First-principles data

amorphous InGaZnO4 (cooled at 270 K/ps), O atom (bonded to 1 In, 1 Ga and 1 Zn; 3.27 Å from the defect) at an O vacancy holding two H (charge +2; as one H on metal and a hydroxyl; the missing O was bonded to 2 Ga and 1 Zn; nearest metals Ga at 1.8 Å, Zn at 1.9 Å, Ga at 2.4 Å, In at 2.8 Å and Zn at 3.6 Å)
functional: HSE06 on r2SCAN geometries
remark: such values missed their lab check; a learned potential made the glass; includes a lasting rearrangement of the glass
nuclear quadrupole coupling constant C_Q of ¹⁷O: 4.78 MHz